DFT results

Crystal, System, Method, Remark, Thermodynamically stable charge state over the entire 4H-SiC band gap [e]
interface-adjacent O vacancy in the SiO2/4H-SiC(11-20) heterostructure, "site in the amorphous SiO2 film, 2.2 Å off interface 2, CN = 2 (Si)", TASK, one site in one model; shallow levels aren't counted, 0.00